First-principles data

DFT (r2SCAN) gives an O vacancy holding one H (charge 0; as H on metal; the missing O was bonded to 2 Ga and 1 Zn; nearest metals Ga at 1.8 Å, Zn at 2.0 Å, Ga at 2.2 Å, Ga at 2.6 Å and Ga at 2.8 Å) in amorphous Ga-Zn oxide (Ga:Zn = 5:1) (remark: not checked against measurements; a learned potential made the glass; it may ionize in a larger cell; this form is never the stable one in HSE06) a standard deviation of the full EPR spectrum due to In, Ga and H hyperfine splittings of 73.6 mT, a residual In, Ga and H hyperfine-induced ESR width without the dominant nucleus (SD of the full spectrum about its centre) of 19.2 mT and a normalized participation ratio of the spin density (~170-atom cell) of 0.043.
LAK on r2SCAN geometries gives an O vacancy holding one H (charge 0; as H on metal; the missing O was bonded to 2 In and 1 Zn; nearest metals In at 2.1 Å, Zn at 2.5 Å, In at 2.5 Å, Zn at 2.6 Å and Zn at 3.7 Å) in a-InGaZnO4 (low density, 4.75 g/cc) (remark: not checked against measurements; a learned potential made the glass; this form is never the stable one in HSE06) a standard deviation of the full EPR spectrum due to In, Ga and H hyperfine splittings of 782.4 mT, a residual In, Ga and H hyperfine-induced ESR width without the dominant nucleus (SD of the full spectrum about its centre) of 12.3 mT and a normalized participation ratio of the spin density (~170-atom cell) of 0.020.
LAK on r2SCAN geometries gives an O vacancy holding one H (charge 0; as H on metal; the missing O was bonded to 1 In and 2 Zn; nearest metals Zn at 1.6 Å, In at 2.1 Å, Zn at 2.3 Å, In at 2.9 Å and Zn at 3.4 Å) in amorphous oxide of In and Zn in the atomic ratio 1:1 (remark: not checked against measurements; a learned potential made the glass; this form is never the stable one in HSE06) a standard deviation of the full EPR spectrum due to In, Ga and H hyperfine splittings of 292.6 mT, a residual In, Ga and H hyperfine-induced ESR width without the dominant nucleus (SD of the full spectrum about its centre) of 20.6 mT and a normalized participation ratio of the spin density (~160-atom cell) of 0.050.
DFT (r2SCAN) predicts that an O vacancy holding one H (charge 0; as H on metal; the missing O was bonded to 2 Ga and 1 Zn; nearest metals Ga at 1.7 Å, Ga at 1.9 Å, Zn at 2.0 Å, Zn at 3.1 Å and Ga at 3.3 Å) in amorphous oxide of Ga and Zn in the atomic ratio 2:1 (remark: not checked against measurements; a learned potential made the glass; it may ionize in a larger cell; this form is never the stable one in HSE06) has a standard deviation of the full EPR spectrum due to In, Ga and H hyperfine splittings of 118.7 mT, a residual In, Ga and H hyperfine-induced ESR width without the dominant nucleus (SD of the full spectrum about its centre) of 9.9 mT and a normalized participation ratio of the spin density (~170-atom cell) of 0.026.
HSE06 on r2SCAN geometries predicts that an O vacancy (charge +1; the missing O was bonded to 2 Ga and 1 Zn; nearest metals Ga at 1.9 Å, Zn at 2.3 Å, Ga at 2.4 Å, Zn at 3.1 Å and Ga at 3.5 Å) in amorphous In-Ga-Zn-O (In:Ga:Zn = 1:1:2) (remark: not checked against measurements; a learned potential made the glass; this form is never the stable one in HSE06) has a standard deviation of the full EPR spectrum due to In, Ga and H hyperfine splittings of 81.7 mT, a residual In, Ga and H hyperfine-induced ESR width without the dominant nucleus (SD of the full spectrum about its centre) of 7.1 mT and a normalized participation ratio of the spin density (~160-atom cell) of 0.039.
DFT (r2SCAN) gives an O vacancy (charge +1; the missing O was bonded to 1 In and 2 Ga; nearest metals Ga at 2.0 Å, In at 2.0 Å, Ga at 2.5 Å, Ga at 3.0 Å and Ga at 3.4 Å) in amorphous In-Ga oxide (In:Ga = 1:2) (remark: not checked against measurements; a learned potential made the glass; this form is never the stable one in HSE06) a standard deviation of the full EPR spectrum due to In, Ga and H hyperfine splittings of 345.2 mT, a residual In, Ga and H hyperfine-induced ESR width without the dominant nucleus (SD of the full spectrum about its centre) of 22.5 mT and a normalized participation ratio of the spin density (~180-atom cell) of 0.041.
HSE06 on r2SCAN geometries predicts that an O vacancy holding one H (charge 0; as H on metal; the missing O was bonded to 1 Ga and 3 Zn; nearest metals Zn at 1.6 Å, Ga at 1.8 Å, Zn at 2.2 Å, Zn at 2.7 Å and Zn at 3.5 Å) in amorphous In-Ga-Zn oxide (In:Ga:Zn = 1:3:6) (remark: not checked against measurements; a learned potential made the glass; this form is never the stable one in HSE06) has a standard deviation of the full EPR spectrum due to In, Ga and H hyperfine splittings of 64.0 mT, a residual In, Ga and H hyperfine-induced ESR width without the dominant nucleus (SD of the full spectrum about its centre) of 18.6 mT and a normalized participation ratio of the spin density (~150-atom cell) of 0.041.
DFT (r2SCAN) predicts that an O vacancy holding one H (charge 0; as H on metal; the missing O was bonded to 3 In; nearest metals In at 2.1 Å, In at 2.1 Å, In at 2.2 Å, In at 3.1 Å and Zn at 3.5 Å) in amorphous In-Zn oxide (In:Zn = 5:1) (remark: not checked against measurements; a learned potential made the glass; the structure isn't a minimum in HSE06; it may ionize in a larger cell; this form is never the stable one in HSE06) has a standard deviation of the full EPR spectrum due to In, Ga and H hyperfine splittings of 293.6 mT, a residual In, Ga and H hyperfine-induced ESR width without the dominant nucleus (SD of the full spectrum about its centre) of 78.3 mT and a normalized participation ratio of the spin density (~170-atom cell) of 0.050.
HSE06 on r2SCAN geometries predicts that an O vacancy (charge +1) in amorphous In-Ga-Zn-O (In:Ga:Zn = 5:1:6) (remark: not checked against measurements; a learned potential made the glass; such forms are almost never the stable ones; most sites may ionize in a larger cell; some sites aren't minima in HSE06; some sites have a separate and much higher structure than the next lower charge's) has a standard deviation σ of the entire electron paramagnetic resonance spectrum due to indium, gallium and hydrogen hyperfine splittings, mean of 20 sites of 199.8 mT, a lowest root-mean-square width of the overall ESR hyperfine envelope from In, Ga and H nuclei among 20 sites of 16.1 mT, an rms width of the whole ESR spectrum from In, Ga and H hyperfine splittings (largest of 20 sites) of 489.1 mT and a 1σ spread over 20 sites in the rms width of the full EPR spectrum due to In, Ga and H hyperfine splittings of 143.6 mT.
LAK on r2SCAN geometries gives an O vacancy holding one H (charge 0; as H on metal; the missing O was bonded to 3 In and 1 Ga; nearest metals Ga at 1.8 Å, In at 2.3 Å, In at 2.5 Å, In at 2.8 Å and In at 3.5 Å) in amorphous In-Ga-Zn-O (In:Ga:Zn = 10:1:1) (remark: not checked against measurements; a learned potential made the glass; it may ionize in a larger cell; this form is never the stable one in HSE06) a standard deviation of the full EPR spectrum due to In, Ga and H hyperfine splittings of 725.3 mT, a residual In, Ga and H hyperfine-induced ESR width without the dominant nucleus (SD of the full spectrum about its centre) of 18.1 mT and a normalized participation ratio of the spin density (~180-atom cell) of 0.024.
LAK on r2SCAN geometries gives an O vacancy with one H 3.0 Å away (charge 0; as a hydroxyl; the missing O was bonded to 1 In and 2 Ga; the metals nearest to the vacant site are Ga at 1.4 Å, In at 1.7 Å, Ga at 1.7 Å, Ga at 3.3 Å and Ga at 3.4 Å) in amorphous In-Ga-Zn oxide (In:Ga:Zn = 1:4:1) (remark: not checked against measurements; a learned potential made the glass; it may ionize in a larger cell) a standard deviation of the full EPR spectrum due to In, Ga and H hyperfine splittings of 442.4 mT, a residual In, Ga and H hyperfine-induced ESR width without the dominant nucleus (SD of the full spectrum about its centre) of 81.1 mT and a normalized participation ratio of the spin density (~170-atom cell) of 0.040.
HSE06 on r2SCAN geometries predicts that an O vacancy with one H 3.6 Å away (charge 0; as H on metal; the missing O was bonded to 3 In; the metals nearest to the vacant site are In at 2.0 Å, In at 2.0 Å, In at 2.7 Å, In at 3.4 Å and In at 3.5 Å) in amorphous oxide of In and Zn in the atomic ratio 2:1 (remark: not checked against measurements; a learned potential made the glass; it may ionize in a larger cell; this form is never the stable one in HSE06) has a standard deviation of the full EPR spectrum due to In, Ga and H hyperfine splittings of 278.6 mT, a residual In, Ga and H hyperfine-induced ESR width without the dominant nucleus (SD of the full spectrum about its centre) of 77.8 mT and a normalized participation ratio of the spin density (~170-atom cell) of 0.046.